Computed values

crystal & space group & functional & band center ε_6p − E$_{F}$ of occupied Bi states [eV] \\
\hline
Sr$_{3}$Sn$_{4}$Bi & I4/mcm & r²SCAN & -1.18 \\